At the DFT (r2SCAN) level, Au₅In₂Sb₂ [P-1] shows a states at the Fermi level of 0.36 per eV per atom. According to r2SCAN+rVV10, 2H-lanthanum(II) bromide has an electrons per atom (filled shells, La 5d) of 1.9, an electrons per atom (filled shells, La 4f) of 0.2, a band centre from the valence band top (filled shells, La 4f) of -2.52 eV, an electrons per atom (filled shells, Br 4p) of 5.3 and a band centre from the valence band top (filled shells, Br 4p) of -4.48 eV. According to DFT (r2SCAN), HfGeS [I4/mmm] has a band centre from the Fermi level (filled shells, S 3p) of -5.44 eV. According to DFT (r2SCAN), BaPd₃Si [Imma] has a formation energy of -0.71 eV per atom.